Computed values

1. intermetallic Mg$_3$W$_2$Al$_{18}$ (space group Fd$\bar{3}$m, #227): r2SCAN meta-GGA number of 5d electrons per tungsten atom in filled states 5.6, tungsten 5d band centre (filled states only, Fermi level at zero) -3.09 eV, number of 3p electrons per aluminum atom in filled states 2.2, aluminum 3p band centre (filled states only, Fermi level at zero) -4.27 eV
2. Na$_2$HfSnS$_4$ (sodium hafnium tin sulfide) (space group P2/m, #10): r2SCAN meta-GGA number of 5d electrons per hafnium atom in filled states 2.6, number of 5s electrons per tin atom in filled states 1.9, occupied Sn 5s band centre relative to the VBM -5.72 eV, number of 5p electrons per tin atom in filled states 1.6, number of 3p electrons per sulfur atom in filled states 4.8, occupied S 3p band centre relative to the VBM -3.85 eV